With the study of doping limits (r2SCAN, against HSE06's band edges), we obtain for La3BiS6 (No. 148) an upper limit of the Fermi level under n-type doping, measured down from the CBM of 1.34 eV.
With r2SCAN+rVV10, we obtain for LiAsSe2 (No. 9) a density ρ of 4.54 g/cm^3, a ΔE vs. competing phases of -22 meV/atom and an E_coh per atom of 3.16 eV/atom.
Calculations on the ZrSn15S32 (02-21) surface (No. 166) with r²SCAN yield a surface energy per unit area of 0.36 J/m2.
With r²SCAN, we obtain for SrPtSb (No. 187) a bulk modulus K of 68 GPa.
Calculations on a hydrogen interstitial defect in BaPd4B (No. 62) with r²SCAN yield an interstitial hydrogen binding energy of 0.12 eV, an effective volume of one added hydrogen atom of 5.0 Å3 and a change in total magnetization of the cell upon insertion of one H atom of 0.00 Bohr magnetons.
With the study of a defect (r2SCAN, against HSE06's band edges), we obtain for a tantalum-for-bismuth substitution in beta-BiNbO4 a ΔHf of the defect at EF = E_VBM + Eg/2 in its most favorable growth limit of -0.02 eV.
Calculations on TiSn9O20 (C2/m) with the study of doping limits (r2SCAN, against HSE06's band edges) yield an upper limit of the Fermi level under n-type doping, measured down from the CBM of -1.59 eV and a Fermi-level limit for hole doping, measured upward from the top of the valence band of 0.89 eV.
Calculations on antifluorite Rb2Se (No. 225) with r2SCAN+rVV10 yield an E_f of -1.26 eV/atom.
Calculations on CuIn2PSe2 (No. 119) with r²SCAN yield a shear elastic modulus of 26 GPa and a Young's modulus of elasticity of 70 GPa.
Calculations on NaGdHgF6 (P3) with r²SCAN yield a bulk modulus K of 90 GPa.
Calculations on GdIrCu (Imma) with r2SCAN+rVV10 yield a shear elastic modulus of 55 GPa and a Young's modulus of elasticity of 148 GPa.
With HSE06 with spin-orbit coupling where it matters, at 300 K, we obtain for wulfenite (PbMoO4) (No. 88) an electron density-of-states effective mass (HSE06) of 4.15 m_0.
With r²SCAN, we obtain for the Mn4Ni15Sb (115) surface (No. 123) (slab: large) a r²SCAN adsorption energy of H of -0.82 eV.
With rev-vdW-DF2, we obtain for NbMoS4 (P-6m2) an atomic volume of 18.6 Å³ per atom.
Calculations on LiPdAg3 (No. 15) with r2SCAN+rVV10 (remark: 46% if the elements aren't told apart) yield a relative area of the most exposed facet family in the Wulff construction of 23 %.
Calculations on the Pd3B (001) surface (No. 62) with r²SCAN (remark: on (001), O next to B, H to Pd) yield a ΔE‡_diss(H2O*, r²SCAN) of 0.72 eV, a r2SCAN E_act for surface dissociation of H2O (gas-phase initial state) of 0.22 eV, a r2SCAN energy of H2O fragments coadsorbed on neighboring sites of -1.49 eV and a DFT-r2SCAN transition-state energy for bond cleavage in H2O of 0.219 eV.
With r²SCAN, we obtain for Co at infinite dilution in Pd2B (No. 58) a ΔH_sol(Co on Pd site) of 0.65 eV, an E_sol(Co_Pd) at the solubility limit of 1.04 eV, a relaxation volume of Co on the Pd site of -4.2 Å3 and a Co_Pd–vacancy binding energy of -0.04 eV.
With r²SCAN, we obtain for the Y5Ir3 (111) surface (No. 130) a surface energy per unit area of 1.25 J/m2.
With r²SCAN, we obtain for Zr2Co21B6 (Fm-3m) a ΔE for the lowest-energy site swap of two unlike atoms of 0.34 eV.
Calculations on IrSb2C3O3F13 (No. 2) with r2SCAN+rVV10 yield a shear elastic modulus of 7 GPa and a Young's modulus of elasticity of 17 GPa.
With r²SCAN, we obtain for Cr8Ru (No. 139) a shear elastic modulus of 117 GPa and a Young's modulus of elasticity of 269 GPa.
With r2SCAN+rVV10, we obtain for Ta4C3 (No. 160) a bulk modulus K of 304 GPa.
Calculations on ordered ZnTe0.2Se0.8 (No. 119) with r²SCAN yield a density ρ of 5.37 g/cm^3, a ΔE vs. competing phases of 15 meV/atom and an E_coh per atom of 2.75 eV/atom.
Calculations on the Sc2MgN (0001) surface (No. 194) with RPBE (remark: on the Sc side of (0001), nearest to Sc) yield an Ea(H2(g) dissociative adsorption, RPBE) of 0.16 eV, a H2 dissociation TS energy (RPBE) of 0.16 eV and a DFT-RPBE energy of side-by-side H2 dissociation products of -1.98 eV.
With r²SCAN, we obtain for a hydrogen interstitial defect in Sc8CN3 (No. 166) an interstitial hydrogen binding energy of 0.87 eV, an effective volume of one added hydrogen atom of -1.7 Å3 and a change in total magnetization of the cell upon insertion of one H atom of 0.00 Bohr magnetons.
With HSE06, as a correction to r2SCAN+rVV10, we obtain for the (100) surface of Cu2ZnGeTe2S2 (C2) (remark: about 0.5 eV more on a face of like energy) a HSE06-calculated ionization energy (IE) of 5.01 eV and a depth of the HSE06 conduction band edge below the vacuum level at the most stable surface of 3.95 eV.
With r²SCAN, we obtain for the SrPd2Zn2 (103) surface (No. 139) a work function φ of 3.63 eV.
Calculations on interstitial Fe in HfTaC2 (R-3m) with r²SCAN yield an interstitial iron binding energy of -5.19 eV, an effective volume of one added iron atom of 17.4 Å3 and a change in total magnetization of the cell upon insertion of one Fe atom of 1.94 Bohr magnetons.
With the study of doping limits (r2SCAN, against HSE06's band edges), we obtain for Al2SeO6 (No. 136) a Fermi-level limit for hole doping, measured upward from the top of the valence band of 0.12 eV.
Calculations on Y8MgNi3F32 (C2/m) with r2SCAN+U yield an E_f of -3.96 eV/atom.
With HSEsol, we obtain for LiAg7Mg16Ga8Te32 (No. 121) an E_f of -0.70 eV/atom.
Calculations on the HgO2 (111) surface (No. 12) with r²SCAN (remark: perhaps lowered by a distortion) yield a surface energy per unit area of 0.52 J/m2.